DFT results

When electron-impact ion-pair formation from gas-phase HO2 giving OH⁺ and O⁻ (parent molecule: hydroperoxyl radical) is calculated with r2SCAN-D4//ωB97X-D3(BJ) (remark: not checked against measurements), the thermochemical threshold energy at 0 K is 14.45 eV. When electron-impact ion-pair formation from gas-phase SiH3(NH2) giving SiH2(NH2)⁺ and H⁻ is calculated with ωB97M-V//ωB97X-D3(BJ) (remark: not checked against measurements), the thermochemical threshold energy at 0 K is 9.67 eV.